tetragonal YMgSn₂ (space group I4̄2m) by r2SCAN meta-GGA => smallest tin–tin separation d_min 2.95 Å, minimum Mg–Sn interatomic distance 3.02 Å, minimum Y–Sn interatomic distance 3.13 Å